First-principles data

Crystal, Case, Method, Remark, Result
interstitial O near the a-HfO2/a-Al2O3 interface, "4.9 Å from interface 1 on the a-Al2O3 side, q = 0: 2 Al + 1 O neighbours, q = -2: 3 Al neighbours, EF = E_VBM(a-HfO2), O2 molecule as reference", HISS, one site in one model; not converged with the cell's size; not checked against measurements, defect formation energy in charge state 0 1.03 eV
an As vacancy near the interface of pseudomorphic In0.5Al0.5As on In0.5Ga0.5As(001), "9.5 Å into the In0.5Ga0.5As from interface 2, at a site bonded to 2 Ga + 2 In, Fermi level at the VBM of In0.5Ga0.5As, against grey As", r2SCAN, one site in one model; the defect moves or rebonds away from this site; not converged with the cell's size; not checked against measurements, defect formation energy in charge state -3 4.84 eV
N on O's site in amorphous In-Zn oxide (In:Zn = 5:1), "at an O site originally bonded to In at 2.05 Å, In at 2.09 Å, In at 2.09 Å, Fermi level at the conduction band minimum, against ½N2 and ½O2", HSE06, "a learned potential made the glass; not checked against measurements, and a related check on crystals missed; a single hole may be bound too weakly; one site in one model; may include the glass's own relaxation", formation energy in charge state 0 4.59 eV
interstitial H near the a-HfO2/a-SiO2 interface, "d = 4.0 Å from interface 1 into a-HfO2, bonding: 1 O (q = +2), 3 Hf (q = -1), EF = VBM of a-HfO2, reference: molecular H2", HSE06, "one site in one model; the H stays a proton, with its electrons on the stack's own atoms; not checked against measurements", defect formation energy in charge state 0 2.32 eV
Ru(cyclo[C(CH2CH2)CHCHCHCH])/RuAl(110) (mixed Al/Ru termination), -, optB88-vdW//rev-vdW-DF2, the same calculation in rev-vdW-DF2 missed its lab check, "formation energy (reference species: Ru(s), CH4(g), H2(g)) 6.58 eV"
CH2OH adsorbed on CO-precovered Ir(111) with 3.9 CO per nm², lateral cell area: 1.03 nm², optB88-vdW//rev-vdW-DF2, the same calculation in rev-vdW-DF2 missed its lab check on clean surfaces, E_f [CH4(g)/H2O(g)/H2(g) reference] 0.91 eV; change in adsorption energy relative to the clean surface (positive = weaker binding) 0.17 eV
BH2 adsorbed on a (111) rhodium surface already carrying 1.9 acetylacetonate groups per square nanometer, "1.57 nm² cell, acac: acetylacetonate", r2SCAN+rVV10//rev-vdW-DF2, the same calculation in rev-vdW-DF2 missed its lab check on clean surfaces; the slab's lower magnetic state isn't used, formation energy with BH3(g) and H2(g) as reference states -2.45 eV
one Cl atom replacing one O atom in amorphous Ga-Zn oxide (Ga:Zn atomic ratio 5:1), "O site, d(O–Ga) = 1.81, 1.92 Å and d(O–Zn) = 2.02 Å in the pristine structure, EF = E_CBM, chemical potentials from ½Cl2 and ½O2", HSE06, "a learned potential made the glass; not checked against measurements; one site in one model; the ion has left its site, so it's more like an interstitial near a neutral vacancy; includes a lasting rearrangement of the glass", formation energy in charge state -1 3.16 eV
SiHI2 on Me-amd-precovered Ni/Si-terminated NiSi(111) (1.9 Me-amd/nm²), "1.54 nm² cell, Me-amd: N,N'-dimethylacetamidinate", rev-vdW-DF2, "this method missed its lab check on clean surfaces; the layer rearranges into a higher form than its reference, and a lower one may exist; the search may have missed a lower arrangement of the layer", E_f [HI(g)/SiH4(g)/H2(g) reference] -2.70 eV
"adsorbed CH3N(CH2)CH2CH2N(CH3)CH3 on CoAl(110) (mixed Al/Co termination, I precoverage 2.2 nm⁻²)", lateral cell area: 0.91 nm², rev-vdW-DF2, this method missed its lab check on clean surfaces, E_f [CH4(g)/NH3(g)/H2(g) reference] 4.64 eV; change in adsorption energy relative to the clean surface (positive = weaker binding) -0.06 eV
interstitial O near the a-Al2O3/a-InGaZnO4 interface, "4.1 Å into the amorphous InGaZnO4 from interface 2, bonded to 1 Ga + 1 O + 1 Zn at charge 0, bonded to 1 Al + 2 In + 1 Zn at charge -2, Fermi level at the VBM of amorphous InGaZnO4, against O2 molecules", HSE06, one site in one model; not checked against measurements, defect formation energy in charge state 0 1.13 eV
interstitial H near the interface of amorphous Al2O3 on monolayer MoS2, "0.3 Å into the monolayer MoS2 from interface 2, bonded to 1 O at charge +1, bonded to 1 S at charge -1, Fermi level at the VBM of monolayer MoS2, against H2 molecules", HSE06+D3(BJ), one site in one model; not checked against measurements, defect formation energy in charge state 0 1.30 eV; defect formation energy in charge state -1 3.21 eV
Ni(EtCp) adsorbed on Al-terminated Ni2Al3(10-11), -, r2SCAN+rVV10//rev-vdW-DF2, the same calculation in rev-vdW-DF2 missed its lab check, "formation energy (reference species: Ni(s), CH4(g), H2(g)) 5.25 eV"
H interstitial near where Al2SiO5 meets the (0001) face of GaN, "1.8 Å into the GaN from interface 1, the Ga face, (0001), of GaN against Al2SiO5, bonded to 1 N at charge +1, bonded to 1 Ga at charge -1, Fermi level at the VBM of GaN, against H2 molecules", HSE06, "one site in one model; the H stays a proton, with its electrons on the stack's own atoms; not checked against measurements", defect formation energy in charge state 0 2.08 eV
SiH3SiHSiH3 on TaSi2(10-12) with Si termination and an Br precoverage of 7.9 per nm², lateral cell area: 1.53 nm², r2SCAN+rVV10//rev-vdW-DF2, the same calculation in rev-vdW-DF2 missed its lab check on clean surfaces; the surface itself rearranges; an adsorbed state may be short-lived; the layer has a lower arrangement that the search missed; may include a further rebuilding of the surface, formation energy with SiH4(g) and H2(g) as reference states 0.63 eV
O vacancy near the interface of amorphous HfO2 on monolayer WSe2, "molecular O2 reference state, Fermi level at Ev of the WSe2 monolayer, site bonded to 4 Hf lying 5.2 Å into amorphous HfO2 from interface 1", HSE06+D3(BJ), one site in one model; a nearby site is lower; a lower state of another sort isn't counted; a lower structure may be missing; not checked against measurements, defect formation energy in charge state +2 3.72 eV
interstitial F in amorphous In-Zn oxide (In:Zn = 1:2), "at a site where it rests at charge -1 as a fluoride ion, with F bonded to Zn at 1.90 Å, In at 2.44 Å, Fermi level at the conduction band minimum, against ½F2", r2SCAN, a learned potential made the glass; not checked against measurements; one site in one model; includes a lasting rearrangement of the glass, formation energy in charge state -1 -2.75 eV
"near-interface V_O for SiO2 on polar 4H-SiC faces, model 3", "5.3 Å into the amorphous SiO2 from interface 1, the Si face, (0001), of 4H-SiC against SiO2, at a site bonded to 2 Si, Fermi level at the VBM of 4H-SiC, against O2 molecules", HISS, one site in one model; not checked against measurements, defect formation energy in charge state +1 6.06 eV; defect formation energy in charge state 0 6.42 eV
substitutional Cl at the O site in a-InGaZnO with In:Ga:Zn = 1:1:4, "O site, d(O–Zn) = 1.91, 1.92 Å and d(O–In) = 2.08 Å in the pristine structure, EF = E_CBM, chemical potentials from ½Cl2 and ½O2", DD-PBE0, a learned potential made the glass; not checked against measurements; one site in one model; includes a lasting rearrangement of the glass, formation energy in charge state +1 0.86 eV
interstitial H in the near-interface region of the HfO2/In-terminated InAs(001) system, "1.8 Å into the InAs from interface 1, the upper cation-terminated (001) face of InAs against HfO2, bonded to 1 O at charge +1, bonded to 1 In at charge -1, Fermi level at the VBM of InAs, against H2 molecules", r2SCAN, one site in one model; not checked against measurements, defect formation energy in charge state 0 1.63 eV; defect formation energy in charge state -1 1.57 eV
SiH2I on the Ni-terminated (100) surface of δ-Ni2Si (axes b < a < c) bearing 5.7 Cl atoms per nm², lateral cell area: 1.05 nm², r2SCAN+rVV10//rev-vdW-DF2, the same calculation in rev-vdW-DF2 missed its lab check on clean surfaces, E_f [SiH4(g)/HI(g)/H2(g) reference] -2.72 eV
substitutional In on an Hf site near the amorphous HfO2/amorphous In2O3 interface, "1.3 Å into amorphous HfO2 from interface 1, site bonded to 6 O, EF at the VBM of amorphous In2O3, vs tetragonal In and hcp Hf", HISS, one site in one model; not converged with the cell's size; a hybrid's energy for a metal is a doubtful reference; not checked against measurements, defect formation energy in charge state +1 5.29 eV; defect formation energy in charge state 0 7.94 eV; defect formation energy in charge state -1 9.49 eV
"Si(CH3)3 adsorbed on the Al/Cu-terminated (001) surface of η2-CuAl, indexed with b < c < a", -, r2SCAN+rVV10//rev-vdW-DF2, the same calculation in rev-vdW-DF2 missed its lab check, E_f [CH4(g)/SiH4(g)/H2(g) reference] 0.26 eV
CH3CHI adsorbed on Ru(0001) precovered with 1.9 chd per nm², "1.59 nm² cell, chd: 1,3-cyclohexadiene", RPBE//rev-vdW-DF2, the same calculation in rev-vdW-DF2 missed its lab check on clean surfaces; an adsorbed state may be short-lived, E_f [CH4(g)/HI(g)/H2(g) reference] 3.61 eV